Simulation summary

Fe4Sn3 (I4/mmm) by BLYP => net magnetic moment μ 1.3 μB per atom
TiSTe (P-6m2), pressurized to 4.5 GPa by rVV10 => net magnetic moment μ 0.0 μB per atom